Simulation summary

We ran revTPSS on a Bi-on-Se substitution (BiSe) in Re2S3Se (space group Pm, no. 6) (1/4 substitution) and found that its density of states within about 0.4 eV of the Fermi level is 0.305 states/eV per atom.